According to r2SCAN with semicore states, the 24 Ga atoms in a-InGaZnO4 (cooling rate 270 K/ps) (defect-free, melt-quenched sample 2) (remark: such values missed their lab check; a learned potential made the glass) has a mean absolute ⁷¹Ga NQCC (C_Q) over all Ga nuclei of 17.8 MHz, an average absolute nuclear quadrupole coupling constant (C_Q) of ⁷¹Ga for the 21 sites with 4-fold oxygen coordination of 17.6 MHz and an average absolute nuclear quadrupole coupling constant (C_Q) of ⁷¹Ga for the 3 sites with 5-fold oxygen coordination of 19.0 MHz.